gallium(III) arsenide, substitutional Te on the As site (Te_{As}), +1 charge state, 1 × 10²⁰ defects per cm³, at 300 K within the relaxation time approximation, excluding scattering by free carriers by HSE06 (partly with r²SCAN force constants) + T-matrix and Boltzmann transport (remark: the same calculation in r2SCAN missed its lab check on dopants that give free carriers; the defect's scattering is probably a little low) => 50% accumulation frequency of the lattice thermal conductivity 1.6 THz, MFP at the 50% point of the phonon thermal conductivity accumulation function 210 nm
zinc(II) oxide, substitutional Ca on the Zn site (Ca_{Zn}), uncharged defects at 1E20/cm3, 300 K, relaxation-time approx. by PBEsol (partly with r²SCAN force constants) + T-matrix and Boltzmann transport (remark: the same calculation in r2SCAN missed its lab check) => 50% accumulation frequency of the lattice thermal conductivity 2.0 THz, MFP at the 50% point of the phonon thermal conductivity accumulation function 110 nm
boron nitride (No. 216), substitutional Mg on the B site (Mg_{B}), -1 charge state, 1 × 10²⁰ defects per cm³, at 300 K within the relaxation time approximation, excluding scattering by free carriers by r²SCAN + T-matrix and Boltzmann transport (remark: this method missed its lab check on dopants that give free carriers; the defect's scattering is probably a little low) => 50% accumulation frequency of the lattice thermal conductivity 6.3 THz, MFP at the 50% point of the phonon thermal conductivity accumulation function 400 nm
gallium(III) nitride, substitutional Li on the Ga site (Li_{Ga}), -2 charge state, 1 × 10²⁰ defects per cm³, at 300 K within the relaxation time approximation, excluding scattering by free carriers by PBEsol (partly with r²SCAN force constants) + T-matrix and Boltzmann transport (remark: the same calculation in r2SCAN missed its lab check on dopants that give free carriers; the defect's scattering is probably a little low) => 50% accumulation frequency of the lattice thermal conductivity 2.1 THz, MFP at the 50% point of the phonon thermal conductivity accumulation function 700 nm
baddeleyite-type hafnium dioxide, interstitial H (H_{i}), +1 charge state, 1 × 10²⁰ defects per cm³, at 300 K within the relaxation time approximation, excluding scattering by free carriers by PBEsol (partly with r²SCAN force constants) + T-matrix and Boltzmann transport (remark: the same calculation in r2SCAN missed its lab check on dopants that give free carriers; the defect's scattering is probably a little low; the host's anharmonic force constants fit less well than usual) => 50% accumulation frequency of the lattice thermal conductivity 2.2 THz, MFP at the 50% point of the phonon thermal conductivity accumulation function 43 nm
alpha-Al2O3 (R-3c), Cu on Al's site, charge -2, Cu relaxed off the site, no free-carrier scattering, 1e20 defects/cm³, 300 K, relaxation-time approximation by HSE06 (partly with r²SCAN force constants) + T-matrix and Boltzmann transport (remark: the same calculation in r2SCAN missed its lab check on dopants that give free carriers; the defect's scattering is probably a little low; may not be converged in the phonon mesh) => 50% accumulation frequency of the lattice thermal conductivity 4.5 THz, MFP at the 50% point of the phonon thermal conductivity accumulation function 40 nm
zinc-blende InP (F-43m), Cd on In's site, charge -1, no free-carrier scattering, 1e20 defects/cm³, 300 K, relaxation-time approximation by HSE06 (partly with r²SCAN force constants) + T-matrix and Boltzmann transport (remark: the same calculation in r2SCAN missed its lab check on dopants that give free carriers; the defect's scattering is probably a little low) => 50% accumulation frequency of the lattice thermal conductivity 1.4 THz, MFP at the 50% point of the phonon thermal conductivity accumulation function 620 nm
gallium(III) phosphide, substitutional Zn on the Ga site (Zn_{Ga}), -1 charge state, 1 × 10²⁰ defects per cm³, at 300 K within the relaxation time approximation, excluding scattering by free carriers by PBEsol (partly with r²SCAN force constants) + T-matrix and Boltzmann transport (remark: the same calculation in r2SCAN missed its lab check on dopants that give free carriers; the defect's scattering is probably a little low) => 50% accumulation frequency of the lattice thermal conductivity 1.9 THz, MFP at the 50% point of the phonon thermal conductivity accumulation function 730 nm
aluminium nitride, substitutional Mn on the Al site (Mn_{Al}), defect charge +2, spin moment 2 μB, concentration 1·10²⁰ cm⁻³, RTA solution at T = 300 K, neglecting scattering by free electrons and holes by r²SCAN + T-matrix and Boltzmann transport (remark: this method missed its lab check on dopants that give free carriers; the defect's scattering is probably a little low; leaves out scattering by the defect's spin or reorientation) => 50% accumulation frequency of the lattice thermal conductivity 3.5 THz, MFP at the 50% point of the phonon thermal conductivity accumulation function 590 nm
B3 aluminium phosphide, substitutional Be on the Al site (Be_{Al}), -1 charge state, 1 × 10²⁰ defects per cm³, at 300 K within the relaxation time approximation, excluding scattering by free carriers by PBEsol (partly with r²SCAN force constants) + T-matrix and Boltzmann transport (remark: the same calculation in r2SCAN missed its lab check on dopants that give free carriers; the defect's scattering is probably a little low) => 50% accumulation frequency of the lattice thermal conductivity 2.3 THz, MFP at the 50% point of the phonon thermal conductivity accumulation function 380 nm
4H-carborundum, substitutional La on the C site (La_{C}), polytype 4H, h site of the C sublattice, charge q = -1, relaxed geometry with off-site La, free-carrier scattering omitted, defect density 1e20/cm³, temperature 300 K, relaxation-time approx. by r²SCAN + T-matrix and Boltzmann transport (remark: this method missed its lab check on dopants that give free carriers; the defect's scattering is probably a little low) => 50% accumulation frequency of the lattice thermal conductivity 2.1 THz, MFP at the 50% point of the phonon thermal conductivity accumulation function 720 nm
zincblende boron monophosphide (No. 216), substitutional Mo on the B site (Mo_{B}), defect charge +1, spin moment 2 μB, concentration 1·10²⁰ cm⁻³, RTA solution at T = 300 K, neglecting scattering by free electrons and holes by r²SCAN + T-matrix and Boltzmann transport (remark: this method missed its lab check on dopants that give free carriers; leaves out scattering by the defect's spin or reorientation) => 50% accumulation frequency of the lattice thermal conductivity 5.2 THz, MFP at the 50% point of the phonon thermal conductivity accumulation function 96 nm